First-principles data

1. monoclinic NaSr2LaSe4 in P2/m: PET-OMAD-S (machine-learned potential) formation energy -1.84 eV/atom
2. RhAgCu2 in Pmm2: r2SCAN density 10.27 g/cm³, mean distance to the nearest neighbour 2.608 Å, lattice constant a 2.670 Å, lattice constant b 4.475 Å, lattice constant c 4.572 Å, mean distance from the Rh site to its 12 nearest neighbours 2.687 Å
3. hexagonal YCo3B2 in P6/mmm, pressurized to 10 GPa: HSE06 density of states within about 0.2 eV of the Fermi level 0.294 states/eV per atom
4. monoclinic GaAl3PAs3 in Pm: PBEsol volume 22.2 Å³/atom
5. GaB3P2Sb2 in Cmm2: r2SCAN formation energy 0.14 eV/atom
6. hexagonal K2NaBi in P6_3/mmc, -1% isotropic strain within the (0001) plane: MACE-MPA-0 (machine-learned potential) lowest optical phonon at the zone centre (negative if imaginary) 31.11 cm⁻¹
7. monoclinic GeIBr2 in C2/m, pressurized to 8 GPa: RS-DDH theoretical smallest direct gap 3.108 eV
8. tetragonal Cs3Au2Br in P4/mmm: PBEsol (remark: without LO-TO splitting) highest zone-center phonon 90 cm-1